Computed values

Calculations on a Ga atom (bonded to 4 O; 3.98 Å from the defect) at an O vacancy (charge +2; the missing O was bonded to 1 In, 1 Ga and 1 Zn; nearest metals In at 2.5 Å, Zn at 2.7 Å, Ga at 2.8 Å, Zn at 3.0 Å and In at 3.1 Å) in amorphous InGaZnO4 of low density (5.24 g/cm³) with r2SCAN (remark: such values missed their lab check; a learned potential made the glass) yield a nuclear quadrupole coupling constant C_Q of ⁷¹Ga of -17.6 MHz and an asymmetry parameter η of the electric field gradient tensor of 0.78.